Calculated properties

We ran rev-vdW-DF2 on SiMe2(NMe2)2 adsorbed on TiN(111), with a full layer of O in the places of the next N (coverage 1.08 per nm², intact) (remark: an idealized termination; a bond of the surface opens) and found that its shortest N(adsorbate)-Ti(surface) bond length is 2.29 Å.